Simulation summary

Within r2SCAN+rVV10, single Ti atom on suspended pristine single-layer h-BN, 6% biaxial tension applied (remark: this method missed its lab check) is found to have a binding energy at the most stable site, relative to the free atom (positive = bound) of 1.17 eV, an E_TS − E_free atom for penetration through the sheet of 1.86 eV, a most favourable site energy per Ti atom relative to bulk Ti of 3.70 eV and a transition-state energy of through-layer migration, bulk titanium as reference of 6.74 eV.

Within r²SCAN, B on Ga's site next to Li on Ga's site in wurtzite GaN [P63mc] (charge -2, C1 symmetry, local vibrational mode: the 7th highest of 8 found about its light atoms, in a phonon gap) (remark: further local modes may be missing) is found to have a fractional contribution to the kinetic energy of the mode from one nitrogen atom located 1.72 Å from the defect boron of 0.21, a mode kinetic energy fraction on the defect B of 0.21, a fractional contribution to the kinetic energy of the mode from one nitrogen atom located 1.70 Å from the defect boron of 0.18, a fractional contribution to the kinetic energy of the mode from one nitrogen atom located 1.69 Å from the defect boron of 0.13, a fractional contribution to the kinetic energy of the mode from one nitrogen atom located 1.55 Å from the defect boron of 0.06 and a vibration angle of the defect's B atom with respect to the c-axis of 35 °.

The reaction O-AlMe(OiPr)* + O3 → O-Al(OiPr)(CH2-OOOH)* (oxidant's insertion; following O-H* + AlMe2(OiPr) → O-AlMe(OiPr)* + CH4; the grafted Al is bonded to one O and one OH of the surface) on hydroxylated α-Al2O3(0001) with 15.3 bridging OH/nm² (1.37 nm² cell) was studied in HSE06-D3(BJ)//r2SCAN+rVV10 (remark: not checked against measurements; an electron probably moves on adsorption; its electronic state is in doubt; the surface has already gained unpaired spins), where its ΔE_ads before reaction (negative if bound) equals -0.89 eV.

A Ta atom (in C8H24N4Ta; bonded to 4 N, and to O of the surface) of the adsorbed product of the step O-H* + Ta(NMe2)5 → O-Ta(NMe2)4* + HNMe2 on hydroxylated wurtzite ZnO(10-10), with 3.0 terminal OH, 3.0 bridging OH and 3.0 H2O per nm² of surface (coverage 0.75 per nm²) was studied in r2SCAN on r2SCAN+rVV10 geometries (remark: the product may have lower forms), where its ground-state q_Bader(Ta) equals 2.62 e, its q_Bader(Ta) with the core hole (hole charge included) equals 2.36 e and its adsorbate's uptake of Bader electrons in response to core ionisation (overstates the charge transfer) equals 0.29.

a Si dangling bond (backed by three O) with added F near the interface of nitrided SiO2 on Si0.75Ge0.25(110) strained to Si (6.1 Å into the amorphous SiO2 from interface 1) was studied in r²SCAN (remark: one site in one model; the site was built around H, so may be tight; a lower structure may be missing; not checked against measurements), where its energy change upon passivation, with atoms supplied by or released as F2 molecules and the Fermi energy at the center of the Si0.75Ge0.25 bandgap (negative when exothermic) equals -6.19 eV and its HF-based passivation reaction energy with 1/2 H2 by-product (negative if exothermic), Fermi energy at mid-gap of Si0.75Ge0.25 equals -3.37 eV.

Within PBEsol at r2SCAN's lattice, a nitrogen atom occupying a tellurium lattice site adjacent to a tellurium monovacancy in zinc telluride [F-43m] (charge +1, Cs symmetry) (remark: the structure may be metastable in r2SCAN; further local modes may be missing) is found to have a mean N–Zn distance over 4 neighbors of the defect N atom in a 64-site cell with one k-point of 1.977 Å.

Within HSE06 on r2SCAN geometries, an O atom (bonded to 1 In and 2 Ga; 3.16 Å from the defect) (the higher in coupling of 2 such) at interstitial H (charge +1; as a hydroxyl; nearest metals Ga at 2.5 Å, In at 2.9 Å, In at 2.9 Å, Ga at 3.0 Å and Ga at 3.2 Å) in non-crystalline In-Ga oxide of metal composition In:Ga = 1:2 (remark: such values missed their lab check; a learned potential made the glass; the structure isn't a minimum in HSE06) is found to have a ¹⁷O quadrupole coupling constant (C_Q) of 5.42 MHz.

The band of the twist of CH2 bonded to two Mo and N (one mode per cell) at the reacting site after the step NMe2* → MeN=CH2* + H* (earlier: NMe2 is adsorbed alone) on clean Mo(110) surface (1.1 nm² cell) was studied in r2SCAN+rVV10 (remark: the product may have lower forms), where its fraction of the band's vibrational character from the assigned motion equals 49 %.